wolframite-type indium orthoniobate (010) was studied in DFT (r2SCAN), where its ionization potential equals 7.3 eV. RbCaAs (001) (space group P4/nmm) was studied in r2SCAN+rVV10, where its ionization potential equals 2.4 eV. LiCdZnTe3 (10-12) (space group P-3m1) was studied in r2SCAN+rVV10, where its ionization potential equals 4.8 eV. Within r2SCAN+rVV10, rhenium selenide sulfide (001) (space group P-1) is found to have an ionization potential of 5.7 eV. epsilon-molybdic oxide (001) was studied in r2SCAN+U, where its ionization potential equals 8.8 eV. As measured, MoO3 (Pnma) has an ionisation energy of 9.5 eV. Ag3TaO4 (310) (space group I-43m) was studied in DFT (r2SCAN), where its ionization potential equals 5.7 eV. The (01-11) surface of BaBe2As2 (space group P-3m1) was studied in r2SCAN+rVV10, where its ionization potential equals 3.3 eV. Within DFT (r2SCAN), the (01-12) surface of delafossite CuTaN2 (space group R-3m) is found to have an ionization potential of 5.0 eV. TlHfF7 (001) (space group P21) was studied in DFT (r2SCAN), where its ionization potential equals 10.8 eV. The (100) surface of CuGeO3 (space group C2/m) was studied in r2SCAN+U+rVV10, where its ionization potential equals 7.5 eV. The (11-20) surface of Pt2BP7F24 (space group R3m) was studied in r2SCAN+rVV10, where its ionization potential equals 7.0 eV. Within r2SCAN+D4, BiGeSe2I (201) (space group C2/m) is found to have an ionization potential of 5.4 eV.